Calculated properties

Compound	Space group	Method	net spin moment [μB/atom]
Bi2Pb2S2Se2SnTe2	No. 166	HSE06+D3	0.0
B2C16Ca	No. 12	r2SCAN	0.0